Calculated properties

Within r2SCAN-D4//ωB97X-D3(BJ), the gas-phase dissociation Ru(CO)3(thf) → Ru(CO)2(thf) + CO (thf: tetrahydrofuran) (remark: not checked against measurements) is found to have a bond dissociation energy D_0 of 1.84 eV.
Within r2SCAN+rVV10, zinc blende AlN with Mg on 8.33% of the cation sites and Zr on 8.33% of the cation sites (stress-free, one quasi-random Al40Mg4Zr4N48 cell) is found to have a CN_eff(Al) of 4.0, a mean interatomic distance from Al to its bonded neighbors of 1.899 Å, a CN_eff(Zr) of 4.0, a mean interatomic distance from Zr to its bonded neighbors of 2.049 Å, a CN_eff(Mg) of 4.0 and a mean interatomic distance from Mg to its bonded neighbors of 2.054 Å.
Within r²SCAN, the Y–H complex (Y_Zr–H_i) in HfZrO4 (HZO) in Pc (polar orthorhombic phase, Hf and Zr in alternate (001) planes, charge 0, atom: Y with 7 O at 2.15 to 2.41 Å and 1 H at 2.42 Å, part of the defect) is found to have a net Bader charge on Y in the ground state of 2.23 e.
Al-doped monoclinic ZrO2 (P21/c) with Al on 6.25% of cation sites and charge-compensating vacancies on 1.56% of O sites (in-plane cell vectors of the polar phase's (001) plane scaled by +1% biaxial strain, own orientation of lowest energy, one special quasi-random Zr30Al2O63 cell) was studied in r2SCAN+rVV10, where its Q_Bader(Al), mean equals 2.59 e, its Q_Bader(Zr), mean equals 2.68 e and its Q_Bader(O), mean equals -1.36 e.
Within rev-vdW-DF2, pseudomorphic V on Ni(110) (remark: the same calculation in r2SCAN+rVV10 missed its lab check on wetting) is found to have a ΔEf (ML 1) per atom vs. unstrained bulk metal, negative for wetting of 0.01 eV and a surface energy change Δγ at 1 ML, with the film metal referenced to its bulk of 0.02 J/m^2.
NH3(ads) on Si0.5Ge0.5(100)-(2×1)-H, with two H per dimer, one on each atom (coverage 0.82 × 10¹⁴ cm⁻², molecular state) was studied in RPA+rSE@PBEsol//r2SCAN+rVV10 (remark: not checked against measurements; one random arrangement of the alloy), where its adsorption energy (negative if bound) equals -0.29 eV.
one adsorbed Ni atom on the bare (110) surface of NiAl was studied in RPBE (remark: the same calculation in r2SCAN+rVV10 missed its lab check on barriers), where its adatom migration barrier for hopping in the most favorable direction equals 0.374 eV.
a coherent epitaxial Al film on Pt(110) (2 ML coverage) was studied in r2SCAN+rVV10 (remark: the program warned about an electronic state; the slab's magnetism may be an artefact), where its work function equals 4.47 eV, its nearest-neighbour distance between first-layer atoms and substrate Pt atoms equals 2.55 Å, its Bader atomic charge averaged over the first layer equals 1.77 e and its size of the outermost atomic layer's Hirshfeld spin moment, per atom equals 0.00 Bohr magnetons.
Within HSE06-D3(BJ)//r2SCAN+rVV10, the etch step (*Ge)2(*GeH)GeH + HF(g) + H2O(g) → (*Ge)(*GeH)GeHF + *GeH + H2O(g) (HF breaking the Ge-Ge back bond, with H2O as the proton's relay) on Ge(100)-(2×1), with one H on each dimer atom (1.28 nm² cell) (remark: its k-points omit Γ, so the gap may be too wide) is found to have a slab LUMO energy vs. vacuum after reaction, with any gas-phase product removed of -3.62 eV.
Within RPBE//rev-vdW-DF2, the elementary step SiCl2I* → SiClI* + Cl* on the Si-terminated (011) surface of PtSi (axes b < a < c) is found to have an energy barrier for the surface reaction from the adsorbed initial state of 0.66 eV.
Within rev-vdW-DF2//r2SCAN+rVV10, the reaction Al(C2H5)2* + F* + C2H6(g) → Al(C2H5)3* + HF(g) at a top Al atom (originally bonded to 3 F and 3 O) on fluorine-passivated α-Al2O3(0001) with 10.2 fluorine atoms per nm² (for a reconstructed variant of the surface, lateral cell area 1.37 nm²) (remark: not checked against measurements; a state may be metastable; the starting site has a lower form; the surface has many rebuilt forms, and lower ones may exist) is found to have a reaction energy for uptake of the ligand of 2.36 eV.
Within rev-vdW-DF2, intralayer interstitial S in free-standing monolayer WS2 (2H phase) (remark: the same atoms are lower as another defect; such values missed their lab check) is found to have a (2+/+) thermodynamic transition level above the valence band edge of -0.51 eV, a (2+/+) thermodynamic transition level below the conduction band edge of 2.37 eV, a CTL (+2/+1) w.r.t. vacuum of -6.44 eV, a (+/0) thermodynamic transition level above the valence band edge of 0.18 eV, a (+/0) thermodynamic transition level below the conduction band edge of 1.68 eV and a CTL (+1/0) w.r.t. vacuum of -5.74 eV.
Within r²SCAN, oxygen vacancy with 2 incorporated fluorine atoms near the interface of amorphous Al2O3 on amorphous InGaZn4O7 (1.0 Å into the a-InGaZn4O7 from interface 1) (remark: one site in one model; a lower structure may be missing; not checked against measurements) is found to have a binding energy against dissociation into 2 free F atoms (positive = bound), at EF = EV of amorphous InGaZn4O7 of 6.57 eV, a binding energy of 2 F relative to free atoms (positive = bound), with the Fermi level at midgap of amorphous InGaZn4O7 of 7.89 eV and a binding energy of 2 F relative to free atoms (positive = bound), with the Fermi level at the conduction band minimum of amorphous InGaZn4O7 of 9.21 eV.
Rh(cod)Cp adsorbed on Rh(111) precovered with 5.1 O per nm² (1.57 nm² cell, cod: 1,5-cyclooctadiene) was studied in optB88-vdW//rev-vdW-DF2 (remark: the same calculation in rev-vdW-DF2 missed its lab check on clean surfaces), where its formation energy (against Rh(cod)Cp(g)) equals -1.51 eV and its shift in adsorption energy vs. the clean surface (positive if weaker) equals 0.00 eV.
Within r²SCAN, an O atom (bonded to 3 In and 1 Zn; 2.50 Å from the defect) at an O vacancy (charge +2; the missing O was bonded to 2 In and 1 Ga; nearest metals In at 2.6 Å, In at 2.6 Å, Zn at 2.8 Å, In at 2.9 Å and Ga at 3.1 Å) in a-InGaZnO4 obtained at a quenching rate of 270 K ps⁻¹ (remark: such values missed their lab check; a learned potential made the glass; the sign means little, as η is near 1) is found to have a nuclear quadrupole coupling constant C_Q of ¹⁷O of 2.23 MHz and a η (EFG) of 0.96.
monoclinic (P21/c) ZrO2 with B on 12.5% of the cation sites and compensating vacancies on 3.12% of the O sites (stress-free, one quasi-random Zr28B4O62 cell) was studied in GGA-PBEsol (remark: not checked against measurements; the polar phase is strongly distorted), where its relative energy (polar Pca2_1 phase = 0) equals -57.8 meV per formula unit.
the gas-phase reaction CH2CHCHCH2 → CH2CHCHCH + H was studied in PBE0-D3(BJ) (remark: not checked against measurements), where its 298 K enthalpy of reaction equals 453.5 kJ mol⁻¹ and its reaction entropy at 298 K and 1 bar equals 125 J/(mol K).
Within r²SCAN, a Ga atom (bonded to 5 O; to 4 O without the defect; 3.61 Å from the defect) at an O vacancy (charge +2; the missing O was bonded to 4 Ga; nearest metals Ga at 1.9 Å, Ga at 2.1 Å, Ga at 2.2 Å, Ga at 2.4 Å and Ga at 3.6 Å) in a-Ga-Zn-O (cation ratio Ga:Zn = 5:1) (remark: not checked against measurements; a learned potential made the glass; without the cell's charged background, about 0.2 eV higher per unit of positive charge; with the core hole its sign may differ) is found to have a ΔEB(Ga 1s, initial state) with respect to the pristine-film Ga average of -0.14 eV and an initial-state ΔBE(Ga 1s) vs. the same atom without the defect of -0.05 eV.
Within r2SCAN+rVV10//rev-vdW-DF2, the reaction CH3Cl* → CH3* + Cl* on Si-terminated ZrSi2(021) (axes c < a < b) (remark: the same calculation in rev-vdW-DF2 missed its lab check) is found to have an energy barrier for the surface reaction from the adsorbed initial state of 0.34 eV and a transition-state energy referenced to the vapor-phase reactant of -0.14 eV.
Within r²SCAN, Si3Ge in the P-4m2 structure with 2.08% substitution of Si by C (7.5×10²⁰ cm⁻³) (ordered alloy, periodic array of neutral dopants, site beside 4 Si, at the undoped r2SCAN lattice, a competing form, moved to the site beside 2 Si and 2 Ge, site symmetry mm2) (remark: not checked against measurements) is found to have a relative energy ΔE with respect to the lowest-energy configuration of site symmetry -42m of 0.270 eV, an avg. NN bond length at the C atom of 2.063 Å, a minimum nearest-neighbour distance of C of 2.001 Å, a longest bond length around C of 2.126 Å and a distance of C from the ideal lattice position of 0.04 Å.
CH3C(CH2)CH3(ads) on Si-terminated MoSi2(112), tetragonal phase was studied in r2SCAN+rVV10//rev-vdW-DF2 (remark: the same calculation in rev-vdW-DF2 missed its lab check on binding energies), where its harmonic-oscillator adsorption free energy at 10 Pa, 200 °C equals 0.03 eV, its harmonic-oscillator adsorption free energy at 10 Pa, 300 °C equals 0.31 eV and its harmonic-oscillator adsorption free energy at 10 Pa, 400 °C equals 0.59 eV.
Within B3LYP-D4/C-PCM, the first transition state in the aqueous cleavage of the Si-N bond of Si(NH2)3-NHSiH3 (a cluster model of silicon nitride) by water (helped by NH3) (3 further explicit waters, etchant at 1 mol/L, associative path; at this point: Si-O forms and H transfer) is found to have a Si–N distance to the leaving group of 1.757 Å, a magnitude of the unstable-mode frequency of 767 1/cm, an incipient Si–O bond length of 2.000 Å and an angle of the bond being formed to the leaving-group bond of 87 degrees.
The ligand transfer F* + Zn(C2H5)2 → C2H5* + ZnF(C2H5), which hands C2H5 to a top Zn atom (originally bonded to 4 F and 1 O) on fluorinated wurtzite ZnO(10-10) with 11.9 F/nm² (1.34 nm² surface cell) was studied in r2SCAN+rVV10 (remark: not checked against measurements; other bonds change too; the surface is metastable, as it has a lower form), where its net reaction energy including product desorption, relative to the separated reactants equals 0.31 eV, its energy of reaction from the isolated reactants to the adsorbed products, without desorption equals -0.64 eV and its E_des(product) equals 0.95 eV.
Within GGA-PBEsol, w-AlN:In with In at 8.33% of cation sites, located in every other (0001) cation plane (variable-cell relaxation to zero stress, Al44In4N48 supercell) (remark: not checked against measurements) is found to have a cell length a of 3.146 Å and a lattice constant c of 5.050 Å.